AlIn₂NSb₂ (100) surface [I4̄m2, No. 119], 6.2-Å-thick slab by DFT (PBEsol) => density of states within about 0.2 eV of the Fermi level 0.231 states/eV per atom
Hg₃SSe₂TeZn [Pm, No. 6] by DFT-LDA => formation energy -0.27 eV per atom
P, substitutional antimony impurity in a sheet, x_Sb = 5.56% by DFT (PBEsol) => calculated widest gap near the Fermi level 1.483 eV, calculated gap between filled and empty levels 1.483 eV
InAlP2, (11-20) film, about 8 Å thick ({110} on the underlying cubic axes) by DFT (PBE) => lattice constant a 7.010 Å, lattice constant b 7.019 Å, mean distance to the nearest neighbour 2.404 Å, height between the outermost atoms 6.822 Å
CGeSi₂ [Pmn2₁, No. 31] by DFT (PBE) => density of states within about 0.2 eV of the Fermi level 0.176 states/eV per atom
Al₅As₂P₃ (100) surface [Imm2, No. 44], 7.9-Å-thick slab by rSCAN => electron affinity 4.33 eV
Hf₃S₁₀Zr₂ [C2/m, No. 12], 2D slab, 1-layer by r2SCAN+D3(BJ) => mean distance to the nearest neighbour 2.543 Å, height between the outermost atoms 2.900 Å, lattice constant a 3.649 Å, lattice constant b 31.57 Å
MoTe₄Ti [P6̄m2, No. 187], antimony replacing tellurium (next to 3 Mo), 1-in-16 replacement by rev-vdW-DF2 => density of states within about 0.4 eV of the Fermi level 0.567 states/eV per atom
C40 CrSi₂ (0001) surface, 6.4-Å-thick slab by MACE-MPA-0 (machine-learned potential) => surface energy 1.67 J/m²
Au₄In₄SbSn₃ [Pm, No. 6] by r2SCAN meta-GGA => formation energy -0.16 eV per atom
CN₅Zr₆ [Cmmm, No. 65] by DFT (PBE) => density of states within about 0.4 eV of the Fermi level 0.295 states/eV per atom
HfSnO4 [Cmmm], (010) surface, 13.6 Å film by DFT (PBE) => electron affinity 5.45 eV
As₄Ga₅Sb (010) surface [Imm2, No. 44], 10.2-Å-thick slab by HSE06@PBE => calculated smallest direct gap 1.178 eV
CWZr (112̄0) surface [P3m1, No. 156], 7.8-Å-thick slab by DFT (PBE) (remark: doubtful: it includes the strain energy of another functional's geometry) => surface energy 2.56 J/m²
CN₂Ta₆ [P3̄1m, No. 162], neutral vacant tantalum site, 27-atom supercell, elemental reference states by DFT (PBE) => formation energy 3.31 eV
GaTe, neutral Te-on-Ga antisite in a sheet, 36-atom cell by PBE+D4 => calculated widest gap near the Fermi level 0.462 eV, calculated gap between filled and empty levels 0.000 eV